First-principles data

1. AgGaS2 (R3m): HSE06@PBE theoretical minimum direct band gap 1.739 eV [lab value: AgGaS2 (I-42d): band gap 2.73 eV]
2. Na4SnO3 (Cc), biaxially strained by -1.6% in the (100) plane: PBE0@PBE theoretical minimum direct band gap 3.579 eV
3. Sc2InN3 (P4/mmm): HSEsol (remark: doubtful: the step to a band edge, which was taken from another method's bands, may not hold here) theoretical minimum direct band gap 1.296 eV
4. Ca2SrP2O8 (R-3m), +3.6% uniaxial strain parallel to [0001]: HSE06@PBE theoretical minimum direct band gap 7.341 eV